DFT results

Within LDA, monoclinic AuRu3Ir4Ca4 (P2/m, no. 10) (remark: doubtful: it includes the strain energy of another functional's geometry) is found to have an energy of mixing ΔE_mix (reference states: CaIrAu and CaIrRu, both in space group Imma) of -13.68 meV/atom.